First-principles data

| Crystal | Case | Theory | Remark | Result |
|---|---|---|---|---|
| reaction Mo(N(CH3)2)3(NH2)* → Mo(N(CH3)2)3* + NH2* on Mo/N-terminated β-Mo2N(001) | - | RPBE//rev-vdW-DF2 | - | E_a from the adsorbed reactant 0.33 eV |
| *CH3CH2CH2C → *CH3CH2CHC + *H over Ru(10-15) | - | rev-vdW-DF2 | this method missed its lab check | E_a from the adsorbed reactant 0.43 eV |
| the reaction CH3OH* → CH3O* + H* on N/Ti-terminated TiN(100) | - | optB88-vdW//rev-vdW-DF2 | the same calculation in rev-vdW-DF2 missed its lab check | E_a from the adsorbed reactant 0.41 eV; E_a,app (from the gas-phase reactant) -0.38 eV |
| reaction MoO* → Mo* + O* on Mo(110) precovered with 10.7 O per nm² | 1.12 nm² of surface per periodic cell | optB88-vdW//rev-vdW-DF2 | the same calculation in rev-vdW-DF2 missed its lab check on clean surfaces' barriers; the layer rearranges into a higher form than its reference, and a lower one may exist; an adsorbed state may be short-lived; the layer has a lower arrangement that the search missed; the saddle has no imaginary mode on a rigid slab | E_a from the adsorbed reactant 0.91 eV |
| the reaction AlH* → Al* + H* on Al-terminated Al3Ti(110) | - | optB88-vdW//rev-vdW-DF2 | the same calculation in rev-vdW-DF2 missed its lab check | E_a from the adsorbed reactant 0.64 eV |
| *CHNH → *CH + *NH on the Si-terminated (111) facet of NiSi2 | - | RPBE//rev-vdW-DF2 | the surface itself rearranges | E_a from the adsorbed reactant 1.91 eV |
| reaction [CH3][N]1[Si]2[N]([CH3])[C]12[CH3]* → cyclo[C(CH3)(NCH3)N(CH3)Si]* on Ir(111) | - | RPBE//rev-vdW-DF2 | only an estimate, as no saddle converged; further bonds break past the saddle | E_a from the adsorbed reactant 1.42 eV |
| Si3H8* dissociation to SiH3SiH2* and SiH3* on the Si termination of ZrSi2(021) (c < a < b setting) | - | r²SCAN+rVV10//rev-vdW-DF2 | the same calculation in rev-vdW-DF2 missed its lab check; a pose with a barely broken bond is lower; the saddle is mainly another motion than the bond's breaking | E_a from the adsorbed reactant 0.07 eV |
| SiHCl3(a) → SiHCl2(a) + Cl(a) on the Si-terminated (110) face of Mo3Si | - | optB88-vdW//rev-vdW-DF2 | the same calculation in rev-vdW-DF2 missed its lab check; DFT didn't follow the whole path | E_a from the adsorbed reactant 0.02 eV; E_a,app (from the gas-phase reactant) -0.54 eV |
| dissociation of adsorbed cyclo[C(O)CH2CH2CHCHCH2CH2CH] into cyclo[C(O)CH2CHCHCHCH2CH2CH]* and H* on Cu(111) | - | RPBE//rev-vdW-DF2 | - | E_a from the adsorbed reactant 1.50 eV |
| reaction Ru(Me-amd)(CO)* → Ru(CO)* + Me-amd* on Al-terminated RuAl(100) | Me-amd: N,N'-dimethylacetamidinate | rev-vdW-DF2 | this method missed its lab check | E_a from the adsorbed reactant 0.80 eV |
| the reaction CH3CCHC(CH2)O* → CH3CCHCCH2* + O* on Al/Co-terminated CoAl(110) | - | r²SCAN+rVV10//rev-vdW-DF2 | the same calculation in rev-vdW-DF2 missed its lab check; the slab's lower magnetic state isn't used | E_a from the adsorbed reactant 0.66 eV |